DFT results

| crystal | space group | system | functional | result | expt. |
|---|---|---|---|---|---|
| monoclinic NdFeGe$_{2}$O$_{7}$ | P2$_{1}$/c | - | r2SCAN+U | atomic volume 12.6 A^3/atom | - |
| monoclinic silicon chloride trifluoride (SiClF$_{3}$) | P2$_{1}$ | (21$\bar{1}$) surface plane | r2SCAN+rVV10 | surface energy per unit area 0.11 J m-2 | - |
| rhombohedral Li$_{2}$GeTeO$_{6}$ | R3 | - | r2SCAN meta-GGA | shear modulus 39 GPa; modulus of elasticity in tension 103 GPa | - |
| monoclinic Ca$_{2}$GaGeN(301) slab | P2$_{1}$/m | - | r2SCAN meta-GGA | surface energy per unit area 0.84 J m-2 | - |
| V8Co | R-3 | (11-20) surface | r2SCAN meta-GGA | work function φ 3.96 eV | - |
| tetragonal Mn$_{2}$InSn | I4mm | - | r2SCAN meta-GGA | largest local moment 3.76 μ_B; magnetization 0.00 T; abs(P(E$_{F}$)) 1 %; ferromagnetic stabilization energy relative to the lowest competing magnetic order -140 meV per magnetic atom | - |
| cubic lanthanum aluminium oxide | - | - | HSE06 hybrid DFT | computed direct gap E$_{g}$^dir 5.03 eV; density 6.59 g cm⁻³; energy relative to the most stable decomposition products -40 meV/atom | LaAlO3 (perovskite, R-3c): band gap = 5.6 eV; LaAlO3 (pseudocubic perovskite, R-3c): density = 6.51 g/cm³ (single crystal, 298 K) |
| orthorhombic Zr$_{2}$CuGe$_{4}$(061) slab | Cmcm | - | r2SCAN meta-GGA | work function φ 4.53 eV | - |